Calculated properties

Task: estimate the r2SCAN+rVV10 result for a random substitutional alloy of Bi2Sb2GeTe7 (P-3m1).
Answer: mean first-shell distance R for Bi–Te pairs 3.15 Å and mean first-shell distance R for Sb–Te pairs 3.09 Å

Q: What does r2SCAN give for a random alloy of Ti0.625Hf0.375O2 (Pbca)?
A: The mean first-shell distance R for Ti–O pairs is 1.98 Å and the mean first-shell distance R for Hf–O pairs is 2.07 Å.

Task: estimate the r2SCAN result for a random substitutional alloy of SnxGe1−xO2 (x = 0.881) (P42/mnm).
Answer: mean first-shell distance R for Sn–O pairs 2.06 Å and mean first-shell distance R for Ge–O pairs 1.93 Å

Task: estimate the r2SCAN result for a random alloy of Zr5Ag0.714Al0.286Sb3 (P63/mcm).
Answer: mean first-shell distance R for Zr–Ag pairs 2.83 Å, mean first-shell distance R for Zr–Al pairs 2.79 Å, average first-neighbour Ag–Ag interatomic distance 2.97 Å, mean first-shell distance R for Ag–Al pairs 2.89 Å and average first-neighbour Al–Al interatomic distance 2.96 Å

Task: estimate the r2SCAN result for a random alloy of Co21Ga1.5Cr0.5B6 (Fm-3m).
Answer: mean first-shell distance R for Co–Ga pairs 2.37 Å and mean first-shell distance R for Co–Cr pairs 2.34 Å

Q: What does r2SCAN give for a random substitutional alloy of GaxIn1−xTaO4 (x = 0.25) (P2/c)?
A: The mean first-shell distance R for Ga–O pairs is 2.03 Å and the mean first-shell distance R for In–O pairs is 2.16 Å.

Task: estimate the r2SCAN result for a random substitutional alloy of ScxY1−xN (x = 0.892) (Fm-3m).
Answer: mean first-shell distance R for Sc–N pairs 2.27 Å and mean first-shell distance R for Y–N pairs 2.34 Å

Task: estimate the r2SCAN+U result for a random substitutional alloy of VxCr1−xO2 (x = 0.75) (Pmma).
Answer: mean first-shell distance R for V–O pairs 1.93 Å and mean first-shell distance R for Cr–O pairs 1.97 Å

Q: What does r2SCAN give for a random substitutional alloy of (GdxY1−x)2WO6 (x = 0.375) (P212121)?
A: The mean first-shell distance R for Gd–O pairs is 2.36 Å and the mean first-shell distance R for Y–O pairs is 2.34 Å.

Q: What does r2SCAN give for a random substitutional alloy of MgxCa1−xCN2 (x = 0.233) (R-3m)?
A: The mean first-shell distance R for Mg–N pairs is 2.25 Å and the mean first-shell distance R for Ca–N pairs is 2.45 Å.

Q: What does r2SCAN give for a random alloy of Ge0.929Hf0.071O2 (P42/mnm)?
A: The mean first-shell distance R for Ge–O pairs is 1.89 Å and the mean first-shell distance R for Hf–O pairs is 2.04 Å.

Task: estimate the r2SCAN result for a random alloy of La0.5Gd1.5O3 (P-3m1).
Answer: mean first-shell distance R for La–O pairs 2.50 Å and mean first-shell distance R for Gd–O pairs 2.43 Å

Task: estimate the r2SCAN result for a random substitutional alloy of Zr2Co0.5Ir0.5 (I4/mcm).
Answer: mean first-shell distance R for Zr–Co pairs 2.75 Å, mean first-shell distance R for Zr–Ir pairs 2.79 Å, average first-neighbour Co–Co interatomic distance 2.76 Å, mean first-shell distance R for Co–Ir pairs 2.83 Å and average first-neighbour Ir–Ir interatomic distance 2.91 Å

Q: What does r2SCAN+U give for a random substitutional alloy of NixMg1−xMoO4 (x = 0.75) (P2/c)?
A: The mean first-shell distance R for Ni–O pairs is 2.06 Å and the mean first-shell distance R for Mg–O pairs is 2.08 Å.

Task: estimate the r2SCAN+rVV10 result for a random substitutional alloy of Cu2ZnSi0.25Ge0.75Te4 (I-42m).
Answer: mean first-shell distance R for Si–Te pairs 2.56 Å and mean first-shell distance R for Ge–Te pairs 2.63 Å

Q: What does r2SCAN+rVV10 give for a random substitutional alloy of CdxMg1−xSe (x = 0.257) (F-43m)?
A: The mean first-shell distance R for Cd–Se pairs is 2.64 Å and the mean first-shell distance R for Mg–Se pairs is 2.57 Å.

Task: estimate the r2SCAN+rVV10 result for a random substitutional alloy of HfxZr1−xS3 (x = 0.633) (P21/m).
Answer: mean first-shell distance R for Hf–S pairs 2.62 Å and mean first-shell distance R for Zr–S pairs 2.64 Å

Q: What does r2SCAN give for a random substitutional alloy of V3Si0.75Sb0.25 (Pm-3n)?
A: The mean first-shell distance R for V–Si pairs is 2.62 Å and the mean first-shell distance R for V–Sb pairs is 2.73 Å.

Task: estimate the r2SCAN result for a random substitutional alloy of Ba5Nb3.5Ta0.5O15 (P-3m1).
Answer: mean first-shell distance R for Nb–O pairs 1.96 Å and mean first-shell distance R for Ta–O pairs 1.96 Å

Task: estimate the r2SCAN result for a random substitutional alloy of FexCo1−xSn2 (x = 0.75) (I4/mcm).
Answer: average first-neighbour Fe–Fe interatomic distance 2.64 Å, mean first-shell distance R for Fe–Co pairs 2.69 Å, mean first-shell distance R for Fe–Sn pairs 2.80 Å, average first-neighbour Co–Co interatomic distance 2.77 Å and mean first-shell distance R for Co–Sn pairs 2.76 Å

Task: estimate the r2SCAN result for a random substitutional alloy of ZrxCe1−xO2 (x = 0.625) (P42/nmc).
Answer: mean first-shell distance R for Zr–O pairs 2.25 Å and mean first-shell distance R for Ce–O pairs 2.34 Å

Task: estimate the r2SCAN+U result for a random substitutional alloy of Ta2V0.25Mg0.75O6 (P42/mnm).
Answer: mean first-shell distance R for V–O pairs 2.12 Å and mean first-shell distance R for Mg–O pairs 2.10 Å

Task: estimate the r2SCAN+rVV10 result for a random substitutional alloy of (SbxBi1−x)2Se3 (x = 0.625) (Pnma).
Answer: mean first-shell distance R for Sb–Se pairs 2.79 Å and mean first-shell distance R for Bi–Se pairs 2.88 Å

Q: What does r2SCAN give for a random substitutional alloy of HfxZr1−xC (x = 0.5) (Fm-3m)?
A: The mean first-shell distance R for Hf–C pairs is 2.33 Å and the mean first-shell distance R for Zr–C pairs is 2.35 Å.

Q: What does r2SCAN+rVV10 give for a random alloy of Ge0.75Zn0.25Se (Pnma)?
A: The mean first-shell distance R for Ge–Se pairs is 2.57 Å and the mean first-shell distance R for Zn–Se pairs is 2.38 Å.

Q: What does r2SCAN give for a random substitutional alloy of GdAlxGa1−xO3 (x = 0.125) (Pnma)?
A: The mean first-shell distance R for Al–O pairs is 1.93 Å and the mean first-shell distance R for Ga–O pairs is 1.99 Å.

Task: estimate the r2SCAN result for a random substitutional alloy of ScxIn1−xNbO4 (x = 0.75) (P2/c).
Answer: mean first-shell distance R for Sc–O pairs 2.12 Å and mean first-shell distance R for In–O pairs 2.16 Å

Q: What does r2SCAN+U give for a random alloy of V0.25In1.75O3 (R-3c)?
A: The mean first-shell distance R for V–O pairs is 2.07 Å and the mean first-shell distance R for In–O pairs is 2.19 Å.

Task: estimate the r2SCAN result for a random substitutional alloy of Sc3.75As0.25C3 (I-43d).
Answer: mean first-shell distance R for Sc–C pairs 2.26 Å and mean first-shell distance R for As–C pairs 2.03 Å

Task: estimate the r2SCAN+U result for a random substitutional alloy of NixFe1−xTa2O6 (x = 0.25) (P42/mnm).
Answer: mean first-shell distance R for Ni–O pairs 2.10 Å and mean first-shell distance R for Fe–O pairs 2.14 Å

Q: What does r2SCAN+rVV10 give for a random substitutional alloy of AgInxAl1−xTe2 (x = 0.9) (I-42d)?
A: The mean first-shell distance R for In–Te pairs is 2.80 Å and the mean first-shell distance R for Al–Te pairs is 2.64 Å.

Q: What does r2SCAN give for a random substitutional alloy of BaxCa1−xF2 (x = 0.486) (Fm-3m)?
A: The mean first-shell distance R for Ba–F pairs is 2.63 Å and the mean first-shell distance R for Ca–F pairs is 2.43 Å.